First-principles data

[PBEsol on HSE06 geometries] α-Al2O3 [R-3c], Ca on Al's site next to interstitial H, charge +2, spin 1, about C1 symmetry, nucleus: Ca with 6 O at 2.08 to 2.42 Å, part of the defect, 4.11 Å from the atom with the most spin (remark: the isotropic part lacks core polarization): isotropic ⁴³Ca hyperfine coupling a = -10.7 MHz, anisotropic ⁴³Ca hyperfine constant b (A∥ = a + 2b) = -1.62 MHz
[r2SCAN with half a core hole] a-InGaZnO (In:Ga:Zn = 3:2:1), O atom (neighbours Ga at 1.81 Å (which has 4 O), Ga at 1.85 Å (4 O), Zn at 1.96 Å (4 O)), undefected host, quenched structure no. 7, broadening width 1 eV, energies corrected to reproduce the experimental peak in ZnO (remark: not checked against measurements; a learned potential made the glass): O K-edge peak absorption cross section (single peak) = 1.27 Mb
[PBEsol on HSE06 geometries] hafnon (HfSiO₄), Al–F complex (Al_Si–F_O), charge -1, spin 1/2, about Cs symmetry, nucleus: Al with 3 O at 1.70 Å and 1 F at 1.74 Å, part of the defect, 3.84 Å from the atom with the most spin (remark: this charge is never the stable one): aluminum-27 nuclear quadrupole coupling eQV_zz/h = 15.0 MHz, ∫(ρ↑ − ρ↓) dV over the atom's Voronoi cell = 0.001 electrons
[DD-PBE0 on HSE06 geometries] bixbyite Y₂O₃, Al–Zr complex (Al_Y–Zr_Y), charge 0, spin 1/2, on the Y site with 6 O at a mean 2.28 Å and the Y site with 6 O at a mean 2.28 Å, about C1 symmetry, nucleus: Y with 6 O at 2.24 to 2.39 Å, 3.84 Å from the atom with the most spin (remark: hardly checked against measurements for such a metal; the orbital term is left out, and may be large; the isotropic part lacks core polarization): A_iso(⁸⁹Y) = -18.4 MHz, ⁸⁹Y dipolar hyperfine coupling constant T (A∥ = A_iso + 2T) = -2.30 MHz
[HSE06 on r2SCAN geometries] amorphous Ga-Zn oxide (Ga:Zn = 1:1), H atom (of a hydroxyl; nearest O at 1.019 and 1.53 Å; its O has Ga at 1.98 Å (which has 5 O), Zn at 1.98 Å (4 O), Zn at 2.00 Å (4 O)) at interstitial H (charge +1; as a hydroxyl; nearest metals Zn at 2.3 Å, Ga at 2.3 Å, Zn at 2.4 Å, Ga at 2.6 Å and Ga at 2.6 Å) (remark: such values missed their lab check, which had only other elements; a learned potential made the glass): ²H quadrupolar coupling constant (C_Q) = 0.149 MHz, asymmetry parameter η of the electric field gradient tensor = 0.04
[HSE06 on r2SCAN geometries] a-InGaZnO (In:Ga:Zn = 2:1:3), O atom (bonded to 4 Zn; 3.80 Å from the defect) at interstitial H (charge +1; as a hydroxyl; nearest metals Ga at 2.4 Å, In at 2.5 Å, Zn at 2.6 Å, Zn at 2.7 Å and In at 3.2 Å) (remark: such values missed their lab check; a learned potential made the glass; includes a lasting rearrangement of the glass): ¹⁷O QCC (C_Q) = -1.61 MHz
[ωB97M-V/SMD//B3LYP-D4] HF attack on a Hf(OH)₃-OHf(OH)₃ cluster representing HfO₂ with Hf–O bond rupture in aqueous medium, extra explicit waters: 6, etchant: 1 M, path: new group binds to the metal first (remark: this method missed its lab check; the change with temperature is unreliable; the metal has fewer neighbors than in many solids, so may react far more easily than its film; the metal may hold too few waters; ωB97M-V's barriers on metals are below measured ones; forms with a further bridge, which can be much lower, were left out): Δ‡G at 80 °C (greatest increase from the reactants or any preceding local minimum) = 52.7 kJ mol⁻¹, common logarithm of the transition-state theory (TST) rate per bond per second in 1 molar etchant at 80 °C = 5.1
[PBEsol] h-BN, C–vacancy complex (C_B–V_B), expt. lattice, q = 0, sym. Cs: length of the shortest C–N bond at the defect center = 1.311 Å
[PBEsol ΔSCF on HSE06 geometries] amorphous Al2O3 on amorphous InGa3Zn2O8, O atom (bonded to 2 Al at 1.78 to 1.94 Å, 1 Zn at 1.99 Å and 1 Ga at 2.29 Å; 0.5 Å into the amorphous Al2O3 from the interface) in a stack (remark: atoms' shifts narrowly missed their lab check; one small model of the interface): E_B − ⟨E_B⟩ for O 1s (average taken inside the amorphous Al₂O₃) = 0.09 eV, O 1s binding-energy shift in the initial-state approximation, referenced to the mean line inside the amorphous Al₂O₃ layer = 0.73 eV, electronic relaxation contribution to the O 1s BE shift from the average over interior oxygen atoms of the amorphous Al₂O₃ = -0.64 eV
[r2SCAN+rVV10] wurtzite ZnO with Li on 8.33% of the cation sites and Y on 8.33% of the cation sites, stress-free, one quasi-random Zn40Li4Y4O48 cell (remark: not checked against measurements): √(C_33^D/ρ) = 5.87 km s⁻¹
[r2SCAN on r2SCAN+rVV10 geometries] NiSi(010) (clean surface, Pnma indexing, b = shortest axis), intact adsorbed Ta(NtBu)(NEt2)3, θ = 0.44 nm⁻² (remark: the thin slab distorts; the surface is metastable, as it has a lower form): work function after adsorption = 3.58 eV
[HSE06 on r2SCAN geometries] amorphous In-Zn oxide (In:Zn = 2:1), In atom (bonded to 5 O at 2.10 to 2.17 Å), defect-free, quenched sample 5 (remark: such values missed their lab check, which had only other elements; a learned potential made the glass; the sign means little, as η is near 1): C_Q(¹¹⁵In) = 221 MHz
[rev-vdW-DF2] MoO2Br2 adsorbed on Si-terminated tetragonal MoSi2(112) precovered with 7.3 H per nm², 1.24 nm² cell (remark: the surface itself rearranges; the layer rearranges into a higher form than its reference, and a lower one may exist): d_max(Mo-O) within the adsorbate = 2.13 Å
[r2SCAN] Sn at the Σ5 (310)[001] symmetric tilt grain boundary in bcc W, one solute atom per 0.79 nm² (remark: this method missed its lab check): solute segregation energy to the lowest-energy site from a substitutional site in bulk W (negative if bound) = -1.03 eV
[r2SCAN] WC [P-6m2], Ge on C's site (remark: not checked against measurements): heat of solution of germanium (references: bulk Ge, diamond-phase carbon) = 4.84 eV
[harmonic transition-state theory on RPBE//rev-vdW-DF2] the reaction NH* → H* + N* on Al/Cu-terminated η2-CuAl(001) (axes b < c < a): base-10 logarithm of the forward reaction rate constant in s⁻¹ at 200 °C = -5.6, base-10 logarithm of the forward reaction rate constant in s⁻¹ at 300 °C = -2.4, base-10 logarithm of the forward reaction rate constant in s⁻¹ at 400 °C = -0.1, log10 of the reverse reaction rate per site in s⁻¹ at unit coverages and 300 °C = 2.3
[LDA] bilayer of PtSSe (S-Pt-Se from the bottom) on PtSSe (Se-Pt-S from the bottom) sliding from AcB CbA to AcB AcB stacking, stacking sequence read from the bottom up, capital letters denote anions (remark: not checked against measurements): a (fixed at the monolayer value) = 3.596 Å, sliding barrier (out of AcB AcB stacking) = 156.39 meV per unit cell, sliding barrier per area (out of AcB AcB stacking) = 13.963 meV/Å², sliding barrier (out of AcB CbA stacking) = 3.01 meV per unit cell, peak interlayer shear stress (out of AcB AcB stacking) = 3044 MPa
[RPBE//rev-vdW-DF2] Ni(CH₂CHCH₂)₂* → Ni(CH₂CHCH₂)(CH₂CCH₂)* + H* step on the Ni-terminated δ-Ni₂Si(100) slab (axes b < a < c) (remark: this method puts whole depositions too far uphill): ΔE_r (each adsorbed species calculated separately) = 0.38 eV
[HSE06] diamond (C), B–vacancy complex (B_C–V_C), spin state with total moment 1 μB for defect charge -2 and 0 μB for defect charge -3 (remark: the pair isn't bound at some charges; an unsure charge correction; such energies were too low in their lab check): optical ionization energy (vertical) for electron detrapping from charge -3 = 0.37 eV, vertical emission energy for radiative hole capture at charge state -3 = 4.93 eV
[r2SCAN on rescaled PBEsol geometries] Co [Fm-3m], freestanding 1.1-nm-thick (110)-oriented thin film, conduction along [1-10] at 300 K, 9 atomic planes thick (remark: not checked against measurements; a lower magnetic state may have been missed): width-normalized ballistic conductance at ΔE_F = -0.2 eV = 19.1 G₀/nm, width-normalized ballistic conductance at ΔE_F = -0.1 eV = 18.9 G₀/nm, width-normalized ballistic conductance at ΔE_F = +0.1 eV = 18.1 G₀/nm, width-normalized ballistic conductance at ΔE_F = +0.2 eV = 18.6 G₀/nm
[PBEsol] (Al + Mo)-doped rutile TiO₂ (8-f.u. cell, Ti sites substituted with 2 Al and 1 Mo), lowest-energy config. found, stress = 0, SG C2, ideal rutile axes, a ≤ b (remark: not checked against measurements; functionals give different space groups; the cell is polar, so this may be a frozen ferroelectric's response; undoped rutile TiO2 comes out much too soft; includes local shifts around the defects): P_ionic from formal oxidation states = 10.2 μC/cm2
[HSE06-D3//r2SCAN+rVV10] SiMe3(NHSiMe3) adsorbed on chlorinated rutile TiO2(110), with 2.6 terminal Cl and 2.6 bridging Cl per nm², non-dissociative adsorption, θ = 0.87 nm⁻² (remark: not checked against measurements; depends on the slab's thickness): adsorption energy E_ads (negative = exothermic) = -1.12 eV
[rev-vdW-DF2] HfO₂(-111) (monoclinic, hydroxylated, terminal OH 2.3/nm², bridging OH 2.3/nm²), band of the Hf-F stretch of F bonded to Hf and Mo (one mode per cell) at the reacting site after the step O-MoF5* + H2O → O-MoF4(OH)* + HF (earlier: MoF6 binds at O-H and loses F as HF), cell area 1.3 nm² (remark: such values missed their lab check in r2SCAN+rVV10; other bonds also changed, which the equation doesn't show; the product may have lower forms; less sure, as it couples to atoms that were held): harmonic wavenumber = 429 cm-1
[RPBE//r2SCAN+rVV10] initially bare NbN(100) after substitution of 5.2 N per nm², each by 3 F, reaction N(surface) + 3/2 F2(g) → 3 F(surface) + 1/2 N2(g), 0.78 nm² surface cell (remark: not checked against measurements; a rebuilt layer, which a real surface needn't reach; the slab may be too thin): average ΔE of reaction over the coverage range from zero to the present coverage = -9.79 eV